DFT results

Within PBEsol ΔSCF on r2SCAN+rVV10 geometries, a surface Ti atom (bonded to 5 O, and to F of the adsorbate; 1.6 Å below the adsorbate-free surface's top heavy atom; one of 2 alike) beside reacted XeF2 (split into Xe (with no bond to the surface) and 2 × F (on Ti)) on hydroxylated anatase TiO2(001), with 4.7 terminal OH per nm² (coverage 0.78 per nm²) (remark: its lab check passed, but had no case like this; the real surface's full reconstruction is left out; other products may be lower; less sure for a transition metal in a compound) is found to have a core-level Ti 2p3/2 binding-energy shift (relative to the substrate's own line) of 0.03 eV.